Simulation summary

Neutral Hg_Zn (site 3 of 3) in Zn3Hg3S2Se4 (P3m1) (48-atom cell, from the pure elements) was studied in LDA (remark: doubtful: it includes the strain energy of another functional's geometry), where its E_f equals 0.8 eV. Neutral F_i in Al3GaP2As2 (R3m) (32-atom cell, from the pure elements) was studied in HSE06 (remark: doubtful: it includes the strain energy of another functional's geometry), where its E_f equals -1.5 eV. Neutral Zn_Mg in ZnCdMgO3 (P-4m2) (48-atom cell, from the pure elements) was studied in mBEEF (remark: doubtful: it includes the strain energy of another functional's geometry), where its E_f equals 2.6 eV. Neutral In_Pd (site 4 of 5) in InPd14Sb (P4/mmm) (32-atom cell, from the pure elements) was studied in PET-OMat-S (machine-learned potential), where its E_f equals -1.9 eV. Neutral Au_i in AlZn4Au3Sr2 (P-4m2) (30-atom cell, from the pure elements) was studied in PBEsol (remark: doubtful: it relaxed to a cell whose proportions differ from the given one's by over 8%), where its E_f equals 0.6 eV. Within LAK, neutral Pb_i in Pb7S3Se4 (Cm) (42-atom cell, from the pure elements) (remark: doubtful: it includes the strain energy of another functional's geometry) is found to have an E_f of 3.7 eV. Within HSE06, neutral V_N (site 2 of 3) in Ga2NP (Cm) (24-atom cell, from the pure elements) (remark: doubtful: it includes the strain energy of another functional's geometry) is found to have an E_f of 2.4 eV. Within r²SCAN+rVV10, a neutral Ge vacancy (site 3 of 3) in Ti5Pt3Ni2Ge5 (C2) (30-atom cell, from the pure elements) (remark: doubtful: it includes the strain energy of another functional's geometry) is found to have an E_f of 4.7 eV.